compound & space group & case & theory & remark & isotropic component of the aluminum-27 hyperfine interaction [MHz] & ²⁷Al anisotropic hyperfine constant b (A∥ = a + 2b) [MHz] \\
\hline
alpha-Al2O3 & R-3c & vacancy of Al, charge 0, spin 3/2, about C3 symmetry, nucleus: Al with 6 O at 1.86 to 1.97 Å, 3.0 Å from the atom with the most spin, mean of 3 alike & r2SCAN on HSE06 geometries & the ground state is unsure; the isotropic part lacks core polarization & -1.25 & 0.26 \\